Calculated properties

Mo3CoNi2Si3 (Imm2) by r2SCAN → volume per atom 14.3 Å³ per atom
orthorhombic zirconium dioxide (ZrO2) (Pbcn, #60) by HISS → directionally averaged hole effective mass (harmonic mean) 1.993 m0, GH 76.69 GPa, Young's modulus (Voigt–Reuss–Hill average) 200.1 GPa, νH 0.305, isotropic aggregate VP 7.013 km/s, transverse acoustic velocity vT in polycrystalline form 3.717 km/s; vs experiment: ZrO2 (baddeleyite, P21/c): shear modulus = 97 GPa; ZrO2 (phase not stated): Young's modulus = 200 GPa, Poisson's ratio = 0.3 (ceramic), longitudinal speed of sound = 7020 m/s (ceramic, sample density 5.70 g/cm3), transverse speed of sound = 3660 m/s (ceramic, sample density 5.70 g/cm3)
triclinic Ge3Sb2Se3Te3 (P1, #1), neutral oxygen interstitial (O_i), 33-atom cell, from the pure elements by HSE06 (remark: doubtful: it includes the strain energy of another functional's geometry) → defect formation enthalpy ΔHf -0.90 eV
MnBiS2Cl (Pnma) by PBEsol (remark: not the ground state) → largest local spin magnetic moment μ_spin 4.305 Bohr magnetons